According to LAK ΔSCF on r²SCAN geometries, a Zn atom (neighbours O at 1.89, 2.01 and 2.10 Å; H at 1.66 Å; nearest metal Ga at 3.02 Å; 1.66 Å from the defect) at an O vacancy holding one H (charge -1; as H on metal; the missing O was bonded to 1 Ga and 2 Zn; nearest metals Ga at 1.8 Å, Zn at 2.1 Å, In at 2.5 Å, Zn at 3.0 Å and Zn at 3.4 Å) in amorphous InGaZnO4 (remark: not checked against measurements; a learned potential made the glass; metals trap two of the electrons, and in HSE06 such forms are almost never as stable as charge +1; includes a lasting rearrangement of the glass; without the cell's charged background, about 0.2 eV higher per unit of positive charge) has a Zn 2p chemical shift in binding energy, referenced to the average of all Zn sites in the defect-free film of 0.46 eV.